Relaxed structures from a DFT study of the etch step (*O)Si(OH)3 + H2O(g) + H2O(g) → *OH + H2O(g) + Si(OH)4(g) (H2O breaking the last Si-O back bond, with a second H2O as the proton's relay; once the site has reacted with 2 H2O) on α-quartz SiO2(10-10) with 7.6 vicinal silanols per nm²

They can include metastable forms, forms that only their symmetry keeps from distorting, and reference structures, such as a clean host or a free molecule. Many lattices were held, and may come from another functional. Learned potentials proposed many of the starting structures, and made any amorphous part.

A slab (24 H, 72 O and 30 Si atoms), relaxed in r2SCAN+rVV10 with the first 50 atoms held:
126
Lattice="11.1211 0 0 0.9374 11.7659 0 0 0 27.5" pbc="T T F"
O 2.27 1.44 6
O 9.13 3.794 6
O 4.869 6.147 6
O 11.729 8.5 6
O 7.468 10.853 6
H 9.507 0.821 6.15
H 1.326 1.627 6.058
H 5.245 3.174 6.15
H 8.186 3.98 6.058
H 0.985 5.527 6.15
H 3.925 6.333 6.058
H 7.845 7.88 6.15
H 10.785 8.686 6.058
H 3.584 10.234 6.15
H 6.524 11.04 6.058
O 10.154 1.363 6.607
O 5.893 3.716 6.607
O 1.633 6.069 6.607
O 8.493 8.422 6.607
O 4.232 10.776 6.607
Si 2.844 0.477 7.166
Si 9.704 2.83 7.166
Si 5.443 5.183 7.166
Si 1.182 7.536 7.166
Si 8.042 9.889 7.166
O 4.239 1.069 7.729
O 11.099 3.422 7.729
O 6.838 5.776 7.729
O 2.577 8.129 7.729
O 9.437 10.482 7.729
O 1.736 0.404 8.335
O 8.596 2.757 8.335
O 4.335 5.111 8.335
O 11.195 7.464 8.335
O 6.935 9.817 8.335
O 6.589 1.14 8.897
O 2.328 3.493 8.897
O 9.188 5.846 8.897
O 4.928 8.199 8.897
O 11.788 10.553 8.897
Si 5.005 1.33 9.123
Si 0.744 3.684 9.123
Si 7.604 6.037 9.123
Si 3.343 8.39 9.123
Si 10.203 10.743 9.123
Si 8.002 1.723 9.425
Si 3.741 4.076 9.425
Si 10.601 6.429 9.425
Si 6.34 8.782 9.425
Si 2.079 11.135 9.425
O 9.01 0.485 9.649
O 3.086 9.898 9.644
O 4.742 2.834 9.656
O 0.483 5.189 9.655
O 7.346 7.544 9.651
O 4.46 0.259 10.187
O 0.217 2.629 10.222
O 7.054 4.991 10.214
O 2.768 7.334 10.213
O 9.655 9.706 10.246
O 0.933 0.134 10.826
O 7.814 2.517 10.817
O 3.574 4.87 10.817
O 10.369 7.212 10.816
O 6.115 9.563 10.82
Si 0.691 1.63 11.393
Si 7.498 3.993 11.396
Si 3.151 6.315 11.402
Si 9.976 8.656 11.433
Si 5.897 11.067 11.39
O 2.086 2.14 12.036
O 7.31 11.622 11.96
O 8.825 4.561 12.128
O 4.391 6.949 12.231
O 11.228 9.166 12.305
O 6.255 3.928 12.421
O 1.889 6.082 12.381
O 8.681 8.499 12.395
H 3.938 10.721 12.427
O 10.63 1.592 12.483
O 4.818 11.117 12.582
O 2.676 9.502 12.68
H 3.367 9.054 13.204
O 9.642 11.694 13.195
Si 7.126 0.204 13.343
O 4.401 2.315 13.345
O 6.716 7.025 13.43
Si 1.208 9.619 13.369
Si 2.802 2.422 13.46
O 11.087 4.67 13.479
Si 10.113 0.59 13.648
Si 5.854 2.946 13.644
Si 9.497 4.888 13.565
Si 5.132 7.127 13.646
O 6.931 1.754 13.731
Si 1.473 5.202 13.683
Si 8.197 7.653 13.692
O 0.991 11.152 13.826
O 2.431 3.926 13.913
O 9.205 6.426 13.962
O 4.688 8.593 14.234
O 2.37 1.327 14.594
O 7.53 11.042 14.567
O 8.953 3.881 14.727
O 4.658 6.009 14.737
O 1.122 8.677 14.703
H 1.466 1.346 14.937
H 1.408 7.028 14.936
H 8.055 9.548 14.87
H 6.601 11.152 14.887
H 9.695 2.275 15.048
O 6.025 3.739 15.047
H 8.016 3.922 14.996
H 3.721 6.034 15.021
O 1.738 6.103 15.005
O 8.165 8.573 15.022
H 4.4 11.542 15.045
O 10.109 1.387 15.05
H 5.53 4.585 15.104
H 1.746 8.94 15.411
O 5.028 10.944 15.494
Si 4.763 9.351 15.688
H 6.787 8.576 16.245
O 3.28 9.098 16.352
O 5.901 8.728 16.63
H 3.177 9.335 17.279
